Simulation summary

compound  space group  functional  remark  formation enthalpy [eV atom⁻¹]
rhombohedral InO6Sc3  R3  WC  doubtful: it includes the strain energy of another functional's geometry  -3.27
tetragonal Lu2MoW  P4mm  SCAN  doubtful: it includes the strain energy of another functional's geometry  0.14
Cu3Pt2Ni  P3m1  HSE06 hybrid DFT  -  -0.14
trigonal C9Si7  P3m1  DFT (PBEsol)  -  0.46
cubic HgIn4Pd  Fd-3m  r2SCAN meta-GGA  -  -0.25
Ta4CoP  P4/mcc  r2SCAN meta-GGA  -  -0.47
tetragonal Al6CrTi  P4/mmm  TM  -  -0.28
monoclinic Ag8In2Sb  C2/m  DFT (PBEsol)  -  0.06
monoclinic LuSSeTe2Y3  Pm  r2SCAN meta-GGA  doubtful: it includes the strain energy of another functional's geometry  -1.80
Sb3Se4  P63/m  PET-OMAD-S (machine-learned potential)  -  -0.12
orthorhombic NbO4Ru  Cmmm  DFT (PBEsol)  -  -1.92
Ge4SSe2Te  I-42m  DFT (PBEsol)  -  0.08